First-principles data

r2SCAN run on pyrite platinum diphosphide finished: vibrational free energy at 50 K = 56 meV per atom, vibrational free energy at 100 K = 55 meV per atom, vibrational free energy at 200 K = 45 meV per atom, vibrational free energy at 298 K = 28 meV per atom, vibrational free energy at 600 K = -64 meV per atom, vibrational free energy at 1000 K = -244 meV per atom
r2SCAN run on Al7Ag2Y3 (space group R-3m, No. 166) finished: vibrational free energy at 50 K = 37 meV per atom, vibrational free energy at 100 K = 34 meV per atom, vibrational free energy at 200 K = 18 meV per atom, vibrational free energy at 298 K = -8 meV per atom, vibrational free energy at 600 K = -130 meV per atom, vibrational free energy at 1000 K = -350 meV per atom
r2SCAN run on paraelectric tin hypothiodiphosphate finished: vibrational free energy at 50 K = 42 meV per atom, vibrational free energy at 100 K = 38 meV per atom, vibrational free energy at 200 K = 18 meV per atom, vibrational free energy at 298 K = -10 meV per atom, vibrational free energy at 600 K = -138 meV per atom, vibrational free energy at 1000 K = -366 meV per atom
r2SCAN+rVV10 run on GeAsSe (space group C2/m) finished: vibrational free energy at 50 K = 30 meV per atom, vibrational free energy at 100 K = 25 meV per atom, vibrational free energy at 200 K = 4 meV per atom, vibrational free energy at 298 K = -28 meV per atom, vibrational free energy at 600 K = -170 meV per atom, vibrational free energy at 1000 K = -416 meV per atom
r2SCAN run on Sn2CuSr (space group Cmcm, No. 63) finished: vibrational free energy at 50 K = 19 meV per atom, vibrational free energy at 100 K = 13 meV per atom, vibrational free energy at 200 K = -15 meV per atom, vibrational free energy at 298 K = -54 meV per atom, vibrational free energy at 600 K = -219 meV per atom, vibrational free energy at 1000 K = -498 meV per atom
r2SCAN+U run on ZnFeP2O7 (space group P-1) finished: vibrational free energy at 50 K = 89 meV per atom, vibrational free energy at 100 K = 88 meV per atom, vibrational free energy at 200 K = 80 meV per atom, vibrational free energy at 298 K = 66 meV per atom, vibrational free energy at 600 K = -10 meV per atom, vibrational free energy at 1000 K = -162 meV per atom
r2SCAN run on Sr2CN2F2 (space group P-3m1, No. 164) finished: vibrational free energy at 50 K = 72 meV per atom, vibrational free energy at 100 K = 70 meV per atom, vibrational free energy at 200 K = 58 meV per atom, vibrational free energy at 298 K = 37 meV per atom, vibrational free energy at 600 K = -63 meV per atom, vibrational free energy at 1000 K = -249 meV per atom
r2SCAN run on GaSc3O6 (space group Cmc21, No. 36) finished: vibrational free energy at 50 K = 70 meV per atom, vibrational free energy at 100 K = 69 meV per atom, vibrational free energy at 200 K = 62 meV per atom, vibrational free energy at 298 K = 49 meV per atom, vibrational free energy at 600 K = -28 meV per atom, vibrational free energy at 1000 K = -186 meV per atom